First-principles data

Ag2RhMg6 (P-3m1), neutral rhodium-on-silver antisite, calculated in a cell of 36 atoms
functional: r2SCAN meta-GGA
average displacement of first-nearest-neighbor atoms away from the defect site: -0.057 angstrom
max. displacement of host atoms: 0.123 angstrom

GaAgPtMg (F-43m), (110) surface, 8.9 Å thick
functional: r2SCAN+SOC
remark: doubtful: it includes the strain energy of another functional's geometry
surface energy γ: 0.9 J m⁻²

Ru2NaKO6 (C2/c), (001) surface, 13.7 Å thick
functional: HSE06 hybrid DFT
remark: not the ground state; doubtful: the cells may be in different spin or electronic states, so their differences needn't come from the stated change
electron affinity: 3.9 eV

Al3CuRu2 (Pmma), (100) surface, 10.4 Å thick
functional: r2SCAN+SOC
average DOS within approximately ±0.2 eV of the Fermi level: 0.606 states/eV per atom

CrTi3N4 (R-3m)
functional: HSE06 hybrid DFT
calculated energy band gap: 0.0 eV

Na2YScSe4 (P2/m), neutral Y-on-Na antisite (site 1 of 2), 32-atom cell, from the pure elements
functional: PET-OMat-S+D3(BJ) (machine-learned potential)
defect formation energy: -0.6 eV

Ir2SrB2 (Fddd), aluminum substitutional on boron, 1 in every 12 substituted
functional: r2SCAN meta-GGA
average DOS within approximately ±0.4 eV of the Fermi level: 0.183 states/eV per atom

PdGaAl (I4mm), (100) surface, 10.0 Å film
functional: r2SCAN meta-GGA
⟨dNN⟩: 2.576 angstrom
slab thickness d between the centres of the outermost atoms: 8.499 angstrom
minimum atomic pair distance r_min: 2.527 angstrom

AlScY6N8 (R-3m), neutral yttrium vacancy (site 3 of 3), calculated in a cell of 48 atoms
functional: DFT (PBEsol)
remark: doubtful: the moment doesn't fit the electron count, so bands are partly filled on this k-mesh
calculated maximum gap around the Fermi energy: 0.245 eV
calculated occupied-unoccupied gap: 0.000 eV

Al4CuNiCo2 (Amm2), neutral aluminum vacancy (site 1 of 2), relative to the pure elements, supercell of 32 atoms
functional: DFT (PBEsol)
defect formation energy: 1.5 eV

Zr3Hf2C2N3 (I4/mmm), (110) surface, 4.6 Å thick
functional: DFT (PBEsol)
surface energy γ: 1.9 J m⁻²

CsTlCu2Cl4 (I222)
functional: PET-OMAD-S+D3(BJ) (machine-learned potential)
remark: doubtful: it relaxed to a cell whose proportions differ from the given one's by over 8%
Voigt–Reuss–Hill shear modulus: 5.35 GPa
Hill-averaged Young's modulus: 14.49 GPa
ν (Hill average): 0.354
aggregate compressional wave velocity VP: 2.241 km/s
shear sound speed (polycrystalline): 1.064 km/s
Debye temperature derived from elastic moduli: 119.3 K

TaTi2O6 (P-31m)
functional: PBEsol+DMFT
maximum dynamically screened moment of a d shell in the paramagnetic state: 0.290 μB
highest instantaneous on-site magnetic moment of the d electrons: 1.242 μB
effective mass enhancement: 1.484

Ni8Ir2Fe (C2/m), (110) surface, 3.4 Å thick
functional: DFT (PBEsol)
E_vac − EF: 4.9 eV

Sc2Ba2Sb2P (I4/mmm)
functional: HSE06 hybrid DFT
average DOS within approximately ±0.2 eV of the Fermi level: 0.737 states/eV per atom

PdCu5Zn6 (Cmmm), neutral Zn vacancy (next to 6 Cu, 2 Pd and 4 Zn), 36-atom cell
functional: r2SCAN meta-GGA
average DOS within approximately ±0.4 eV of the Fermi level: 0.285 states/eV per atom